DFT results

r2SCAN+rVV10 predicts that tetragonal Mg-Pt-Zn-Sn compound MgPt₂ZnSn₂ in P4̄m2, #115 has a net magnetic moment μ of 0.00 μ_B/atom.
HSE predicts that trigonal LiSi(CN₂)N in P3m1, #156 has a net magnetic moment μ of 0.00 μ_B/atom.
r2SCAN+rVV10 predicts that Ba2HgO3 in Immm has a net magnetic moment μ of 0.00 μ_B/atom.
GGA-PBEsol predicts that orthorhombic strontium palladium hydride SrPd₂H₃ in Immm, #71 has a net magnetic moment μ of 0.00 μ_B/atom.